DFT results

## gas-phase dissociative ionization e⁻ + SiHMe2 → SiHMe⁺ + CH3 + 2 e⁻
r2SCAN-D4//ωB97X-D3(BJ) results
remark: not checked against measurements
thermochemical threshold E_th(0 K): 10.95 eV

## gas-phase dissociative ionization e⁻ + SnMe3(OMe) → SnMe3⁺ + OCH3 + 2 e⁻
r2SCAN-D4//ωB97X-D3(BJ) results
remark: not checked against measurements
thermochemical threshold E_th(0 K): 9.66 eV

## the gas-phase dissociative electron attachment e⁻ + AlBr3(OMe2) → AlBr2(OMe2) + Br⁻
B2GP-PLYP-D3(BJ)//ωB97X-D3(BJ) results
remark: not checked against measurements
thermochemical threshold E_th(0 K): 1.30 eV

## gas-phase dissociative electron attachment e⁻ + Rh(Me-amd)(cod) → Rh(Me-amd)⁻ + cod, Me-amd: N,N'-dimethylacetamidinato, cod: 1,5-cyclooctadiene
B2GP-PLYP-D3(BJ)//ωB97X-D3(BJ) results
remark: not checked against measurements; a ground state's spin is unsure
thermochemical threshold E_th(0 K): 3.91 eV

## dissociative ionization of gaseous MoClBr2 into MoClBr + Br⁺ + 2 e⁻ by electron impact
r2SCAN-D4//ωB97X-D3(BJ) results
remark: not checked against measurements
thermochemical threshold E_th(0 K): 15.25 eV

## gas-phase dissociative electron attachment e⁻ + InMe(OH2) → In(OH2) + CH3⁻
B2GP-PLYP-D3(BJ)//ωB97X-D3(BJ) results
remark: not checked against measurements
thermochemical threshold E_th(0 K): 2.32 eV

## gas-phase ion-pair formation e⁻ + SiH2(PMe3) → SiH(PMe3)⁺ + H⁻ + e⁻
CCSD(T)//ωB97X-D3(BJ) results
remark: not checked against measurements
thermochemical threshold E_th(0 K): 8.74 eV

## the gas-phase dissociative electron attachment e⁻ + MoSCl3 → MoCl3 + S⁻
PBE0-D3(BJ)//ωB97X-D3(BJ) results
remark: not checked against measurements
thermochemical threshold E_th(0 K): 1.89 eV

## dissociative ionization of gaseous SiI4 into SiI3 + I⁺ + 2 e⁻ by electron impact
B2GP-PLYP-D3(BJ)//ωB97X-D3(BJ) results
remark: not checked against measurements
thermochemical threshold E_th(0 K): 13.06 eV

## gas-phase ion-pair formation e⁻ + Mo(cod)(CO)4 → Mo(cod)(CO)3⁻ + CO⁺ + e⁻, cod: 1,5-cyclooctadiene
ωB97M-V//ωB97X-D3(BJ) results
remark: not checked against measurements
thermochemical threshold E_th(0 K): 14.40 eV

## dissociative attachment of a free electron to RuCl3Br (gas phase, products RuCl2Br⁻ and Cl)
PBE0-D3(BJ)//ωB97X-D3(BJ) results
remark: not checked against measurements; a ground state's spin is unsure
thermochemical threshold E_th(0 K): -1.14 eV

## dissociative attachment process e + NBr2 → Br⁻ + NBr in the gas phase
B2GP-PLYP-D3(BJ)//ωB97X-D3(BJ) results
remark: not checked against measurements
thermochemical threshold E_th(0 K): -1.72 eV

## gas-phase ion-pair formation e⁻ + Ir(C5Me5)(CO) → Ir(CO)⁻ + C5Me5⁺ + e⁻
r2SCAN-D4//ωB97X-D3(BJ) results
remark: not checked against measurements; a ground state's spin is unsure
thermochemical threshold E_th(0 K): 8.65 eV

## dissociative ionization of gaseous InH2(AsH3) into InH(AsH3) + H⁺ + 2 e⁻ by electron impact
CCSD(T)//ωB97X-D3(BJ) results
remark: not checked against measurements
thermochemical threshold E_th(0 K): 15.09 eV

## dissociative ionization of gaseous SF5Cl into SF4Cl + F⁺ + 2 e⁻ by electron impact
B2GP-PLYP-D3(BJ)//ωB97X-D3(BJ) results
remark: not checked against measurements
thermochemical threshold E_th(0 K): 21.17 eV

## gas-phase dissociative ionization e⁻ + GaHMeCl → GaHCl⁺ + CH3 + 2 e⁻
PBE0-D3(BJ)//ωB97X-D3(BJ) results
remark: not checked against measurements
thermochemical threshold E_th(0 K): 10.67 eV